First-principles data

tetragonal TiVGe (space group I4/mmm); DFT-PBEsol; formation energy per atom -0.63 eV per atom
CdMg2ZnS4 (space group P3m1); DFT-PBEsol; formation energy per atom -1.05 eV per atom